Crystal	Symmetry	Case	Theory	Result
AlB2-type TaB2	P6/mmm	-	DFT (LDA)	density of states within about 0.4 eV of the Fermi level 0.311 states/eV per atom
AgSbS	Pnma	P substituting for S, 1 in 8	SCAN+rVV10	calculated gap between filled and empty levels 0.000 eV
IrNiSi(1 0 0) surface	P4/nmm	12.2 Å slab	DFT (r2SCAN)	density of states within about 0.2 eV of the Fermi level 0.762 states/eV per atom
Ti5MnPt6	Immm	-	DFT (r2SCAN)	formation energy -0.93 eV per atom
Ca2C3	Pnnm	-	Hartree-Fock	shear modulus (Hill average) 21.22 GPa; Young's modulus (Hill average) 57.10 GPa; highest zone-centre vibration of the computed cell 1730 cm⁻¹; Poisson's ratio (Hill average) 0.345; longitudinal speed of sound in a polycrystal 6.588 km/s; transverse speed of sound in a polycrystal 3.201 km/s
BaNiAuP(1 0 0) surface	P4/nmm	3.9 Å slab	HISS	calculated smallest direct gap 0.905 eV
KAlS2	C2	neutral vacant S site (4-fold site), 32 atoms per supercell, pure elements as reference	r2SCAN+rVV10	formation energy 3.86 eV
Sc4FeRh3	I4/mmm	neutral Rh vacancy (site 1 of 2), 32-atom cell	MS-B86bl	density of states within about 0.4 eV of the Fermi level 0.484 states/eV per atom